Mo2Cu3O9 (P-1), 300 K / r2SCAN meta-GGA / frequency at 50% cumulative lattice thermal conductivity for 100 nm grains 61 1/cm